Calculations on In4NAs3 (space group Amm2) with HSE06 yield a calculated Eg of 0.0 eV.
Calculations on tetragonal CoNi₂Cu (space group No. 123) (in the CoPt₂Cu lattice) with SCAN yield an electronic density of states near the Fermi level (within about 0.2 eV) of 1.008 states/eV per atom, a mean carrier speed at the Fermi energy of 2.997 10⁵ m/s, a spin polarisation of the electronic states near the Fermi level of -65.71 % and a maximum atom-resolved spin moment of 2.049 Bohr magnetons.
With PBEsol, we obtain for Mg2AgInSe4 (space group I-42m) an elastic stiffness coefficient c13 of 44.06 GPa, an elastic stiffness coefficient c33 of 58.07 GPa, an elastic stiffness coefficient c44 of 20.28 GPa, an isotropic Poisson ratio (VRH) of 0.370, an isotropic aggregate VP of 3.886 km/s and a transverse sound velocity vt of the polycrystalline aggregate of 1.763 km/s.
With PET-OMat-S (machine-learned potential), we obtain for hexagonal Mg₃Sc₃Pt₂ (space group No. 189) a ΔEf of -0.7 eV per atom.
Calculations on orthorhombic SrSnS₂ (space group No. 26) with rVV10 yield an electron band mass of 0.13 m_0.
With HSE12, we obtain for Cs2KCuF6 (space group Fm-3m) (-2.4% biaxial strain in the (111) plane, other dimensions held) a net magnetic moment μ of 0.2 μB/atom.
With WC, we obtain for tetragonal CaLiBi (space group No. 139) a calculated Eg of 0.0 eV.
With PBEsol, we obtain for monoclinic Sn₅GeS₂Se₂Te₂ (space group No. 8) a ΔEf of -0.3 eV per atom.
With PBEsol, we obtain for rhombohedral B₄PAs₂Sb (space group No. 160) (under biaxial strain of +1% in the (11-20) plane) a strain-induced change in total energy of 2.951 meV/atom and a direction-averaged in-plane stress σip (positive for tension) of 3.304 GPa.
With PET-MAD-S 1.6+D3(BJ) (machine-learned potential), we obtain for tetragonal Au₂BrI (space group No. 113) (uniaxial [110] strain of +1%) (remark: without LO-TO splitting) an ω_max(Γ) of 229 cm-1.
Calculations on trigonal BaSr₂S₃ (space group No. 164) with r2SCAN yield a calculated smallest direct gap of 3.051 eV.
Calculations on cubic MgTi₂O₄ (space group No. 227) (under biaxial strain of +1% in the (110) plane) with GFN1-xTB (tight binding) yield a lowest optical-branch frequency at the BZ center (negative for an imaginary mode) of 58.08 cm-1.
With HSE06, we obtain for AlN (space group P63/mmc) a lowest optical-branch frequency at the BZ center (negative for an imaginary mode) of 203.7 cm-1.
Calculations on triclinic Cs₂RbBi₃Te₂SSe₃ (space group No. 1) with HSE06 (remark: doubtful: it includes the strain energy of another functional's geometry) yield a formation energy referenced to the Cm phases of Cs₃Bi₃Te₂SSe₃ and Rb₃Bi₃Te₂SSe₃ of 2.082 meV/atom.
Calculations on trigonal Ge₃S₄Te₂ (space group No. 164) (in the Hf₃S₄Te₂ lattice) with rVV10 (remark: without LO-TO splitting) yield an ω_max(Γ) of 292 cm-1.
With HSE06, we obtain for rhombohedral Ti₂BTe (space group No. 166) (remark: without LO-TO splitting) an ω_max(Γ) of 557 cm-1.
With MACE-MPA-0 (machine-learned potential), we obtain for KSeAsS (space group Cc) a volume of 34 Å³ per atom.
Calculations on trigonal In₂Ga₂As₃Sb (space group No. 156) (under biaxial strain of +0.5% in the (0001) plane) with PET-OMat-S (machine-learned potential) yield a volume of 29 Å³ per atom.
Calculations on hexagonal BaAgSn (space group No. 187) with AM05 yield an electronic density of states near the Fermi level (within about 0.2 eV) of 0.525 states/eV per atom and a mean carrier speed at the Fermi energy of 4.676 10⁵ m/s.
With r2SCAN+SOC, we obtain for rhombohedral Sc₂GeC (space group No. 160) a calculated Eg of 0.0 eV.
In the lab, unstrained CaSnO3 (Pnma) shows a static permittivity of 14 (ceramic). With PBEsol, we obtain for rhombohedral CaSnO₃ (space group No. 148) ((0001)-plane biaxial strain: +2%, cell clamped out of plane) an ε(0) of 12.
Calculations on hexagonal TaInS₂ (space group No. 187) (uniaxial [0001] strain of +1.2%) with TPSS yield an electronic density of states near the Fermi level (within about 0.2 eV) of 0.368 states/eV per atom, a mean carrier speed at the Fermi energy of 5.173 10⁵ m/s, a strain-induced change in total energy of 1.258 meV/atom and a σ (uniaxial, tension positive) of 1.445 GPa.
With BLYP, we obtain for trigonal Sc₆Sn₂O (space group No. 164) a ΔEf of -1.0 eV per atom.
With WC, we obtain for MoTaV2Ge2 (space group P4mm) (remark: doubtful: it includes the strain energy of another functional's geometry) a ΔEf of -0.3 eV per atom.